## AgFSrTe in P4/nmm, No. 129, gap: G0W0, wavelength: 450, thickness: 500
r²SCAN with independent particles and G0W0's gap results
polarization-dependent absorption edge shift: 1.10 eV
linear absorption coefficient at a wavelength of 450 nm: 2.47 per μm
theoretical maximum solar cell efficiency for a film 500 nm thick: 9.9 %
ε∞ (IPA): 5.71

## FeNa2NiO4 in P-1, No. 2, gap: own, wavelength: 589, thickness: 500
r²SCAN+U with independent particles and r²SCAN+U's gap results
polarization-dependent absorption edge shift: 0.23 eV
linear absorption coefficient at a wavelength of 589 nm: 12.84 per μm
theoretical maximum solar cell efficiency for a film 500 nm thick: 21.6 %
ε∞ (IPA): 5.81

## rhombohedral lanthanum gallate, gap: HSE06, wavelength: 589, thickness: 500
r²SCAN with independent particles and HSE06's gap results
polarization-dependent absorption edge shift: 0.18 eV
linear absorption coefficient at a wavelength of 589 nm: 0.00 per μm
ε∞ (IPA): 4.27
Abbe number: 42.6

## HfTiN2Cl2 in P21/m, gap: HSE06, wavelength: 450, thickness: 500
r²SCAN+rVV10 with independent particles and HSE06's gap results
polarization-dependent absorption edge shift: 1.72 eV
linear absorption coefficient at a wavelength of 450 nm: 2.63 per μm
theoretical maximum solar cell efficiency for a film 500 nm thick: 20.7 %
ε∞ (IPA): 5.65

## Br6CdK2Mg in Pmn21, No. 31, gap: G0W0, wavelength: 589, thickness: 500
r²SCAN with independent particles and G0W0's gap results
polarization-dependent absorption edge shift: 0.29 eV
linear absorption coefficient at a wavelength of 589 nm: 0.00 per μm
ε∞ (IPA): 3.02
Abbe number: 44.0

## AgSTl in Cmcm, No. 63, gap: HSE06, wavelength: 589, thickness: 500
r²SCAN with independent particles and HSE06's gap results
polarization-dependent absorption edge shift: 0.44 eV
linear absorption coefficient at a wavelength of 589 nm: 4.87 per μm
theoretical maximum solar cell efficiency for a film 500 nm thick: 22.9 %
ε∞ (IPA): 8.94

## Fe3Li5O8 in F222, No. 22, gap: HSE06, wavelength: 589, thickness: 500
r²SCAN+U with independent particles and HSE06's gap results
polarization-dependent absorption edge shift: 0.14 eV
linear absorption coefficient at a wavelength of 589 nm: 3.03 per μm
theoretical maximum solar cell efficiency for a film 500 nm thick: 20.7 %
ε∞ (IPA): 5.84

## TiP2O6 in R-3, gap: G0W0, wavelength: 589, thickness: 500
r²SCAN+rVV10 with independent particles and G0W0's gap results
polarization-dependent absorption edge shift: 0.15 eV
linear absorption coefficient at a wavelength of 589 nm: 0.00 per μm
ε∞ (IPA): 3.41
Abbe number: 29.9

## BeK4P2 in R-3m, No. 166, gap: HSE06, wavelength: 589, thickness: 500
r²SCAN with independent particles and HSE06's gap results
polarization-dependent absorption edge shift: 0.10 eV
linear absorption coefficient at a wavelength of 589 nm: 0.08 per μm
theoretical maximum solar cell efficiency for a film 500 nm thick: 9.3 %
ε∞ (IPA): 4.47

## MnNb2O9Sr3 in P321, No. 150, gap: HSE06, wavelength: 589, thickness: 500
r²SCAN+U with independent particles and HSE06's gap results
polarization-dependent absorption edge shift: 0.13 eV
linear absorption coefficient at a wavelength of 589 nm: 0.00 per μm
theoretical maximum solar cell efficiency for a film 500 nm thick: 3.6 %
ε∞ (IPA): 4.43
Abbe number: 20.6

## PRbZn in P63/mmc, No. 194, gap: HSE06, wavelength: 589, thickness: 500
r²SCAN with independent particles and HSE06's gap results
polarization-dependent absorption edge shift: 1.40 eV
linear absorption coefficient at a wavelength of 589 nm: 3.86 per μm
theoretical maximum solar cell efficiency for a film 500 nm thick: 29.9 %
ε∞ (IPA): 6.86

## BiCdClS2 in Pnma, No. 62, gap: own, wavelength: 494, thickness: 500
r²SCAN+rVV10 with independent particles and r²SCAN+rVV10's gap results
polarization-dependent absorption edge shift: 0.25 eV
linear absorption coefficient at a wavelength of 494 nm: 0.29 per μm
theoretical maximum solar cell efficiency for a film 500 nm thick: 9.8 %
ε∞ (IPA): 8.05

## AsISr2 in R-3m, No. 166, gap: own, wavelength: 450, thickness: 500
r²SCAN with independent particles and r²SCAN's gap results
polarization-dependent absorption edge shift: 0.15 eV
linear absorption coefficient at a wavelength of 450 nm: 16.88 per μm
theoretical maximum solar cell efficiency for a film 500 nm thick: 21.0 %
ε∞ (IPA): 5.71

## spinel magnesium indium selenide, gap: G0W0, wavelength: 589, thickness: 500
r²SCAN+rVV10 with independent particles and G0W0's gap results
polarization-dependent absorption edge shift: 0.00 eV
linear absorption coefficient at a wavelength of 589 nm: 0.01 per μm
theoretical maximum solar cell efficiency for a film 500 nm thick: 11.8 %
ε∞ (IPA): 6.66

## Mg2SnO4 in P4122, gap: G0W0, wavelength: 589, thickness: 500
r²SCAN with independent particles and G0W0's gap results
polarization-dependent absorption edge shift: 0.01 eV
linear absorption coefficient at a wavelength of 589 nm: 0.00 per μm
ε∞ (IPA): 2.96
Abbe number: 58.6

## BaSi6ON8 in Pnnm, gap: G0W0, wavelength: 589, thickness: 500
r²SCAN with independent particles and G0W0's gap results
polarization-dependent absorption edge shift: 0.51 eV
linear absorption coefficient at a wavelength of 589 nm: 0.00 per μm
ε∞ (IPA): 3.60
Abbe number: 54.8

## Na3PS2Se2 in P21212, No. 18, gap: G0W0, wavelength: 365, thickness: 500
r²SCAN with independent particles and G0W0's gap results
polarization-dependent absorption edge shift: 0.08 eV
linear absorption coefficient at a wavelength of 365 nm: 0.00 per μm
ε∞ (IPA): 4.11
Abbe number: 25.0

## BaCuLuSe3 in Cmcm, No. 63, gap: HSE06, wavelength: 589, thickness: 500
r²SCAN with independent particles and HSE06's gap results
polarization-dependent absorption edge shift: 0.54 eV
linear absorption coefficient at a wavelength of 589 nm: 0.00 per μm
theoretical maximum solar cell efficiency for a film 500 nm thick: 8.3 %
ε∞ (IPA): 6.48

## Ca3As4 in Fdd2, gap: G0W0, wavelength: 589, thickness: 500
r²SCAN with independent particles and G0W0's gap results
polarization-dependent absorption edge shift: 0.18 eV
linear absorption coefficient at a wavelength of 589 nm: 30.93 per μm
theoretical maximum solar cell efficiency for a film 500 nm thick: 21.9 %
ε∞ (IPA): 10.86

## S3SnZr in Pnma, No. 62, gap: HSE06, wavelength: 589, thickness: 500
r²SCAN+rVV10 with independent particles and HSE06's gap results
polarization-dependent absorption edge shift: 0.81 eV
linear absorption coefficient at a wavelength of 589 nm: 2.27 per μm
theoretical maximum solar cell efficiency for a film 500 nm thick: 22.6 %
ε∞ (IPA): 8.74

## NaP2ScSe6 in P-31c, No. 163, gap: G0W0, wavelength: 365, thickness: 500
r²SCAN with independent particles and G0W0's gap results
polarization-dependent absorption edge shift: 0.03 eV
linear absorption coefficient at a wavelength of 365 nm: 0.00 per μm
ε∞ (IPA): 5.72
Abbe number: 12.9

## chalcopyrite GaInP2, gap: HSE06, wavelength: 589, thickness: 500
r²SCAN+rVV10 with independent particles and HSE06's gap results
polarization-dependent absorption edge shift: 0.02 eV
linear absorption coefficient at a wavelength of 589 nm: 1.25 per μm
theoretical maximum solar cell efficiency for a film 500 nm thick: 19.8 %
ε∞ (IPA): 9.08

## MnFeO2 in C2/m, gap: own, wavelength: 589, thickness: 500
r²SCAN+U with independent particles and r²SCAN+U's gap results
polarization-dependent absorption edge shift: 0.44 eV
linear absorption coefficient at a wavelength of 589 nm: 0.03 per μm
theoretical maximum solar cell efficiency for a film 500 nm thick: 3.7 %
ε∞ (IPA): 4.87

## Ag2GeIn2S6 in Cc, No. 9, gap: G0W0, wavelength: 589, thickness: 500
r²SCAN+rVV10 with independent particles and G0W0's gap results
polarization-dependent absorption edge shift: 0.10 eV
linear absorption coefficient at a wavelength of 589 nm: 0.00 per μm
theoretical maximum solar cell efficiency for a film 500 nm thick: 12.4 %
ε∞ (IPA): 5.87